r2SCAN+D3(BJ) run on VClBr₃ in #31 finished: E_form = -1.20 eV/atom
vdW-DF run on Li₂CaMgF₆ in #146 finished: average electron effective mass = 0.62 m0
HISS run on LuTe in #187, cell parameters taken from HfTe finished: theoretical band-gap energy = 0.00 eV
HSE06 run on SnPbGe₄Si₁₀ in #38 finished: theoretical direct gap Eg,dir = 1.012 eV
r2SCAN run on Ge7S2SeTe4 in R3m (remark: doubtful: the gap is so narrow that the bands may be inverted) finished: average electron effective mass = 0.22 m0
PET-OMat-S+D3(BJ) (machine-learned potential) run on RhTeBr in #12 (remark: without LO-TO splitting) finished: highest-frequency Γ mode without LO–TO splitting = 235 1/cm
PET-OMAD-S (machine-learned potential) run on NbW₂Ge₂Si₄ in #42 finished: E_form = -0.35 eV/atom
rVV10 run on InSnCrF6 in P3 finished: a-axis lattice constant = 5.803 Å, c lattice constant = 4.948 Å, density ρ = 4.597 g/cm³, mean nearest-neighbor separation = 2.047 Å
WC run on CsKNa₂Cd₄P₄ in #107 (remark: doubtful: the gap is so narrow that the bands may be inverted) finished: hole effective mass mh* harmonically averaged over directions = 0.526 m0
PBEsol run on Sc5Fe4Cu in P4/mmm finished: density ρ = 5.643 g/cm³, mean nearest-neighbor separation = 2.664 Å, a-axis lattice constant = 3.103 Å, c lattice constant = 15.63 Å, mean distance d_avg of the 8 nearest atoms from the Fe site = 2.670 Å
MACE-MPA-0 (machine-learned potential) run on TaFe₃ in #221 finished: minimum optical phonon frequency ω_min at the Γ point (imaginary modes negative) = 117.1 1/cm
LDA run on Sc₄Bi₂PSe in #123 finished: volume = 22.1 Å³/atom